Simulation summary

Formula  Space group  System  Method  Remark  EA [eV]  measured
CdBiO₂Cl  P2₁/m  two-dimensional (2D) nanosheet, 1 layer  LDA  -  4.1  -
wurtzite MgO  P6₃mc  (11-20) surface, 9.9 Å film  LDA  -  2.9  MgO (Fm-3m): electron affinity 0.85 eV
α-quartz GeO₂  -  (0001) surface, 11.2 Å film  r2SCAN  -  4.9  -
Ga3TeSe2  -  sheet  PBEsol  -  4.1  -
PbTe  -  film with its surfaces parallel to the (010) planes, about 8 Å thick, with Se for the outermost Te  WC  -  4.4  -
WSSe  R3m  two-dimensional (2D) nanosheet, 1 layer  PBE+D3(BJ)  doubtful  4.0  -
β-Y₂Si₂O₇  -  (110) surface, 16.3 Å film  PBE0@PBE  -  1.4  -
GaAlAsBi  R3m  (11-20) surface, 10.8 Å film  LDA  -  4.5  -
A-type Y₂O₃  -  (0001) surface, 11.6 Å film  r2SCAN  -  1.8  Y2O3 (Ia-3): electron affinity 1.84 eV
rutile (TiO₂)  -  (100) surface, 7.0 Å film  PBE  -  5.7  TiO2 (rutile, P42/mnm): electron affinity 4 eV (single crystal, vacuum-reduced n-type, derived using Au work function 4.9 eV, Au Schottky barrier height)
SnPtS4  C2/m  sheet, 2 layers  PBE0@PBE  -  4.5  -
CdGeI₄  Pm  two-dimensional (2D) nanosheet, 3 layers  HSE06@PBE  -  3.6  -
ordered MoTe₁.₅S₀.₅  Cm  two-dimensional (2D) nanosheet, 1 layer  rVV10  doubtful  3.8  -
AgCl  -  film with its surfaces parallel to the (001) planes, about 11 Å thick, with Na for the outermost Ag  revPBE  -  3.2  -
stishovite (SiO₂)  -  (100) surface, 10.6 Å film  r2SCAN+D3(BJ)  -  3.7  SiO2 (amorphous): electron affinity 0.9 eV (298 K)
Cd₂HgZn₂S₅  R3m  (11-20) surface, 4.1 Å film  PBE  -  4.0  -
rhombohedral BiI₃  -  two-dimensional (2D) nanosheet, 2 layers  HSE06@PBE  -  3.7  -
α-SnO  P4/nmm  two-dimensional (2D) nanosheet, 1 layer  LDA  -  2.5  SnO (P4/nmm): electron affinity 3.8 eV (printed film about 4 nm thick, UPS)
TiSiC2  P63mc  (11-20) surface, 8.1 Å film  LDA  -  4.0  -
Ga₂Al₃P₂As₃  Imm2  (100) surface, 8.0 Å film  PBE  -  4.1  -
CsBrF6  R-3  (11-20) surface, 11.9 Å film  HSE06@PBE  -  3.9  -
1T-PtSSe  -  two-dimensional (2D) nanosheet, 1 layer  LDA  doubtful  5.1  -
GeSc₂Te₄  I-4m2  (100) surface, 8.9 Å film  PBEsol  -  4.2  -
PbHgSe₂  R3m  two-dimensional (2D) nanosheet, 1 layer  LDA  doubtful  5.0  -